We ran DFT (PBEsol) on Li substituting for Mg in Mg3NH3 (space group Pm-3m) (1 in 12) (remark: doubtful) and found that its net spin moment of the cell is 0.482 μB and its largest spin moment on one atom is 0.068 μB. When a neutral N vacancy (next to 1 Al and 3 B) in AlBN2 (space group P3m1) (36-atom cell) is calculated with optB86b-vdW (remark: doubtful), the net spin moment of the cell is 0.103 μB and the largest spin moment on one atom is 0.012 μB. When a tellurium-on-sulfur substitution in FeLi2P2S6 (space group P312, no. 149) (x_Te = 16.7%) is calculated with DFT (PBEsol), the net spin moment of the cell is 4 μB and the largest spin moment on one atom is 3.227 μB. When a neutral tin monovacancy in stannite-type SnFeCu2Se4 (supercell size: 32 atoms) is calculated with DFT (r2SCAN) (remark: doubtful), the net spin moment of the cell is 0.127 μB. We ran DFT (PBEsol) on a carbon-on-nitrogen substitution in AlN (5.56% C doping, -0.5% biaxial strain in the (0001) plane) (remark: doubtful) and found that its net spin moment of the cell is 1 μB. When a neutral nitrogen interstitial in AlInSc2N4 (space group R-3m, no. 166) (supercell size: 32 atoms) is calculated with DFT (PBE) (remark: doubtful), the net spin moment of the cell is 0.124 μB and the largest spin moment on one atom is 0.049 μB. When a neutral Ni vacancy in Ni (space group Fm-3m) (27-atom cell) is calculated with DFT (PBE) (remark: doubtful: the k-mesh, or the interpolation on it, may be too coarse), the net spin moment of the cell is 16.95 μB. When a neutral nitrogen monovacancy (site 1 of 4) in alpha-Si3N4 (supercell size: 28 atoms) is calculated with PBEsol+D3, the net spin moment of the cell is 1 μB and the largest spin moment on one atom is 0.344 μB. When a cobalt-on-magnesium substitution (4-fold site) in AlMg2N2I (space group I-4m2, no. 119) (site fraction 1/10) is calculated with DFT (r2SCAN), the net spin moment of the cell is 2.998 μB and the largest spin moment on one atom is 2.490 μB. When a neutral O vacancy (site 3 of 4) in BaCaTi2O6 (space group P4mm) (30-atom cell) is calculated with DFT (PBE) (remark: doubtful), the net spin moment of the cell is 0.161 μB and the largest spin moment on one atom is 0.064 μB. When a niobium-on-tungsten substitution in WZrLi2O6 (space group R3, no. 146) (site fraction 1/4) is calculated with BLYP, the net spin moment of the cell is 1 μB and the largest spin moment on one atom is 0.174 μB. We ran mBJ on a neutral nitrogen monovacancy (site 2 of 2) in phenacite-type Ge3N4 (supercell size: 28 atoms) (remark: doubtful) and found that its net spin moment of the cell is 0.500 μB and its largest spin moment on one atom is 0.100 μB.